Computed values

formula	symmetry	method	Δn	refraction index	expt.
hexagonal BaTiO3	P63/mmc	r2SCANh, of the electrons alone, at long wavelengths	0.060	2.259	refractive index = 2.2 (hexagonal, mean index); BaTiO3 (P4mm): size of the birefringence = 0.064 (single crystal, at 600 nm)
TiLi2S3	P-1, triclinic	r2SCAN, of the electrons alone, at long wavelengths	0.674	2.990	-
In3Mg3Pb3Na2KSe12	P2/m, monoclinic	r2SCAN, of the electrons alone, at long wavelengths	0.331	2.833	-
Re3AlO12	R3m, rhombohedral	r2SCANh, of the electrons alone, at long wavelengths	0.043	1.601	-
Na3CaFe2P3O12	P-1, triclinic	HSE06, on the structure from r2SCAN+U, of the electrons alone, at long wavelengths	0.029	1.655	-
Nb3Ti3Fe2Ba7KO24	R3m, rhombohedral	PBEsol+U, of the electrons alone, at long wavelengths	0.031	2.480	-
ULi5S5	C2/m, monoclinic	HSE06, on the structure from r2SCAN, of the electrons alone, at long wavelengths	0.101	2.209	-
Nb3Al5Ga6MgO24	Cm, monoclinic	r2SCAN, of the electrons alone, at long wavelengths	0.409	2.024	-
V4MgO9	P4/n, tetragonal	HSE06, on the structure from r2SCAN+U, of the electrons alone, at long wavelengths	0.032	1.960	-
ferroelectric LiNbO3	R3c	r2SCAN, of the electrons alone, at long wavelengths	0.060	2.213	size of the birefringence = 0.086 (single crystal, at 633 nm), refractive index = 2.3 (at 515 nm)
CdGaAlSiAs4	P-421m	r2SCANh, of the electrons alone, at long wavelengths	0.015	3.146	-
Ti4Hg3BaO12	Im-3, cubic	r2SCANh, of the electrons alone, at long wavelengths	0.000	2.587	-
CaNaBr5	Pnma, orthorhombic	HSEsol, of the electrons alone, at long wavelengths	0.834	1.893	-
Cu3Al13O26H10	R-3m	r2SCAN, of the electrons alone, at long wavelengths	0.064	1.873	-
Al2Sc5LuLa8O24	P-1, triclinic	r2SCAN, of the electrons alone, at long wavelengths	0.043	2.133	-
YMgCN3	R3m, rhombohedral	r2SCAN, of the electrons alone, at long wavelengths	0.235	2.139	-
Sr2B6O11	P-1, triclinic	r2SCAN, of the electrons alone, at long wavelengths	0.161	1.566	-
MgAl4HfN6	Cm	r2SCAN, of the electrons alone, at long wavelengths	0.073	2.167	-
BaMgO2	P3121	r2SCAN, of the electrons alone, at long wavelengths	0.021	1.844	-
NbTi3Hg3AgO12	R3, rhombohedral	r2SCANh, of the electrons alone, at long wavelengths	0.015	2.535	-
Ga2GeS	I-42d, tetragonal	r2SCANh, of the electrons alone, at long wavelengths	0.130	3.202	-
NaK2SbSeS3	P2_1, monoclinic	r2SCAN, of the electrons alone, at long wavelengths	0.060	2.031	-
PbGeTe2	R3m	r2SCAN, of the electrons alone, at long wavelengths	0.294	5.395	-
TaAl2LiN4	Pmn2_1, orthorhombic	r2SCAN, of the electrons alone, at long wavelengths	0.110	2.211	-